DFT results

| Formula | System | Functional | Remark | Result |
|---|---|---|---|---|
| low-density a-InGaZnO4 (ρ = 5.53 g/cm³) | In atom (bonded to 6 O; to 5 O without the defect; 3.25 Å from the defect) at interstitial H (charge -1; as a hydroxyl; nearest metals Ga at 2.6 Å, Ga at 2.7 Å, Zn at 2.8 Å, In at 2.9 Å and In at 3.0 Å) | LAK on r²SCAN geometries | such values missed their lab check, which had only other elements; a learned potential made the glass; metals trap two of the electrons, and in HSE06 such forms are almost never as stable as charge +1; includes a lasting rearrangement of the glass | quadrupole coupling C_Q of ¹¹⁵In 173 MHz |
| Sb in place of one Si atom 1.9 Å below the Si-terminated NbSi2(10-12) surface | - | rev-vdW-DF2 | - | height of Sb above the clean surface's top atoms -1.76 Å; displacement of Sb from the lattice site 0.15 Å; distance from Sb to the nearest Nb 2.66 Å; distance from Sb to the nearest Si 2.68 Å; Bader charge of Sb -0.37 e; largest displacement of a host atom 0.47 Å |
| Ca-substituted m-phase ZrO2 (P21/c) with a Ca cation fraction of 3.12% and a compensating O-vacancy fraction of 1.56% | Zr31CaO63 SQS supercell, one configuration, matched to the polar phase's (001) plane at -1% biaxial strain, own lowest-energy orientation | DFT (PBEsol) | not checked against measurements | shortest edge of the pseudocubic cell 5.004 Å; middle edge of the pseudocubic cell 5.206 Å; longest edge of the pseudocubic cell 5.340 Å |
| amorphous 3:1:1 indium-gallium-zinc oxide | Ga atom (bonded to 4 O; 3.83 Å from the defect) at an O vacancy (charge +2; the missing O was bonded to 3 In; nearest metals In at 2.6 Å, In at 2.6 Å, In at 2.7 Å, In at 3.1 Å and In at 3.5 Å) | HSE06 on r²SCAN geometries | such values missed their lab check; a learned potential made the glass; the sign means little, as η is near 1 | quadrupole coupling C_Q of ⁷¹Ga -16.2 MHz |